Simulation summary

According to r2SCAN with a full core hole, an O atom (neighbours In at 2.08 Å (which has 4 O), In at 2.18 Å (5 O), In at 2.28 Å (6 O), In at 2.33 Å (5 O); 2.65 Å from the defect) at an O vacancy (charge +2; the missing O was bonded to 3 In and 1 Ga; nearest metals In at 1.7 Å, Ga at 2.5 Å, In at 2.5 Å, In at 2.6 Å and Zn at 3.0 Å) in low-density amorphous InGaZnO4 (5.53 g/cm³) (spectrum broadened by 1 eV, photon energies calibrated using the experimental ZnO peak) (remark: such values missed their lab check; a learned potential made the glass; includes a lasting rearrangement of the glass) has a leading-edge position of the O K-edge XAS at σ_abs = 0.25 Mb of 531.45 eV, a spectral centroid Ec of the oxygen K-edge absorption in the range 528 to 548 eV of 538.05 eV, an E_peak (O K-edge XAS, peak 1 of 4) of 532.8 eV, an O K-edge XAS peak position (peak 2 of 4) of 535.4 eV, a position of the 3rd of 4 oxygen K-edge X-ray absorption peaks of 537.2 eV and a 4th peak energy in O K-XANES (of 4 peaks) of 547.1 eV.

According to ωB97X-D3(BJ), gaseous NiFCl (name: chlorofluoronickel) has a zero-point energy correction of 0.081 eV.

At the RPBE-D3//r2SCAN+rVV10 level, AlMe2Cl adsorbed on fluorinated β-Ga2O3(010), with 2.9 terminal F and 8.7 bridging F per nm² (non-dissociative adsorption, θ = 0.73 nm⁻²) (remark: not checked against measurements; the surface is metastable, as it has a lower form; at best metastable, as a reacted form is lower in r2SCAN+rVV10) shows an adsorption energy referenced to half a gas-phase [AlMe2Cl]2 molecule of -1.12 eV.

At the r2SCAN level, an O atom (bonded to 2 Ga and 1 Zn; 3.84 Å from the defect) at an O vacancy holding two H (charge +2; as one H on metal and a hydroxyl; the missing O was bonded to 2 Ga and 2 Zn; nearest metals Ga at 1.8 Å, Zn at 2.6 Å, Zn at 2.9 Å, Ga at 3.0 Å and Zn at 3.1 Å) in Ga-Zn-O in the amorphous phase (Ga:Zn at. ratio 1:1) (remark: not checked against measurements; a learned potential made the glass; without the cell's charged background, about 0.2 eV higher per unit of positive charge; with the core hole its sign may differ) shows an initial-state O 1s core-level shift (CLS) from the mean O binding energy in the defect-free film of 0.35 eV and an initial-state O 1s core-level shift (CLS) from the same atom's binding energy in the pristine structure of 0.13 eV.

At the rev-vdW-DF2 level, atomic Cl adsorbed on Si-terminated tetragonal MoSi2(112) precovered with 4.8 Cl per nm² (supercell area of 1.24 nm²) (remark: the surface itself rearranges; the layer rearranges into a higher form than its reference, and a lower one may exist) shows a net Bader charge of the adsorbate of -0.72 e, an adsorption-induced work function change of -0.16 eV and a harmonic ν_max of the adsorbate of 324 cm^-1.

At the r2SCAN+rVV10//rev-vdW-DF2 level, the reaction Ti(N(CH3)2)(Cp)* → Ti(Cp)* + N(CH3)2* on Al-terminated Al3Ti(110) (remark: this method puts whole depositions too far uphill) shows a ΔE_rxn (species adsorbed separately) of -0.24 eV.

According to r2SCAN with semicore states, an O atom (bonded to 3 In at 2.05 to 2.14 Å) in amorphous In-Ga-Zn oxide (In:Ga:Zn = 3:1:1) (defect-free, quenched sample 3) (remark: such values missed their lab check; a learned potential made the glass) has an electric quadrupole coupling constant C_Q of the O-17 nucleus of 4.77 MHz.

According to r2SCAN+rVV10, SiHCl3 on Si(100)-(2×1) with each dimer atom capped by a single F (non-dissociative adsorption, θ = 0.85 nm⁻²) (remark: at best metastable, as a reacted form is lower in r2SCAN+rVV10) has a net Bader charge of the adsorbate of 0.03 e and an adsorption-induced vacuum level shift of -0.20 eV.

At the ωB97M-V//ωB97X-D3(BJ) level, gaseous IrF2Cl (name: chlorodifluoroiridium) (remark: the singlet is spin-contaminated, so the true gap is probably about twice this) shows a singlet–triplet electronic energy gap (ES − ET) of 0.34 eV.

According to HSE06, a-InGaZnO (In:Ga:Zn = 3:2:1) with one O atom replaced by Cl (½Cl2 and ½O2 reservoirs, electron chemical potential at the CBM, O site with Ga/Zn/In bonds of 1.82/1.88/2.14 Å in the defect-free cell) (remark: a learned potential made the glass; not checked against measurements; one site in one model) has a formation energy in charge state +1 of 2.09 eV and a formation energy in charge state -1 of 4.06 eV.

At the PW6B95-D3(BJ)//ωB97X-D3(BJ) level, the reactant complex of the gas-phase abstraction MoO2Br2 + SiCl3 → MoO2Br + SiBrCl3 (doublet) (remark: not checked against measurements) shows a ΔH(298 K) relative to separated reactants of -24.8 kJ mol⁻¹.

At the RPBE//PBE0-D3(BJ) level, the gas-phase reaction SiHF3 → SiF3 + H (remark: not checked against measurements) shows a ΔH_rxn at 298 K of 379.5 kJ mol⁻¹.